Computed values

TiV2Cr (space group P4/mmm), neutral hydrogen interstitial, supercell size: 32 atoms by PBEsol -> density of states within about 0.4 eV of the Fermi energy 1.357 states/eV per atom
InGaGe2Te6 (space group P312) by r²SCAN+D3(BJ) -> G_Hill 14.90 GPa, modulus of elasticity (Hill average) 37.76 GPa, E_mix (ref. InGeTe3 and GaGeTe3, both P-31m) 2.114 meV atom⁻¹, Hill-averaged Poisson ratio 0.268
Ga4NPAs2 (space group Pmm2), sulfur substitutional on phosphorus, 1-in-4 replacement by r2SCAN -> cell length a 3.790 Å, b 7.617 Å, lattice parameter c 5.254 Å, avg. dopant–NN distance (4 neighbors) 2.491 Å, relative change in volume per atom 0.600 %
HfTaSe (space group P4/nmm) by HSEsol -> density of states within about 0.4 eV of the Fermi energy 0.436 states/eV per atom
Sn3GeTe4 (space group Amm2) by mBEEF -> density of states within about 0.4 eV of the Fermi energy 0.260 states/eV per atom
Cu7P (space group Fm-3m), neutral antisite phosphorus on the copper sublattice (next to 10 Cu and 2 P), supercell size: 32 atoms by HSE06 -> density of states within about 0.4 eV of the Fermi energy 0.238 states/eV per atom
Ta2BP (space group P63/mmc), neutral phosphorus interstitial, supercell size: 32 atoms by r2SCAN -> density of states within about 0.4 eV of the Fermi energy 0.279 states/eV per atom
LaCN2F (space group Cmcm), (100)-oriented surface, film thickness 7.7 Å by PBEsol -> electron affinity 2.1 eV
Mn5Fe (space group P-6m2) by HSE06 -> calculated bandgap 0.0 eV
BaGaGeH (space group P3m1), neutral Ga vacancy, 36-atom cell by HSE06 -> calculated largest energy gap near the Fermi level 0.321 eV, calculated gap between the highest occupied and lowest unoccupied levels 0.000 eV
boron monoselenide (space group R-3m), 2D slab, thickness of 4 layers by HSE12 -> calculated min. direct gap 4.074 eV
NbIrB3 (space group Cmcm), (001)-oriented surface, film thickness 4.7 Å by r2SCAN -> specific surface energy 2.7 J m-2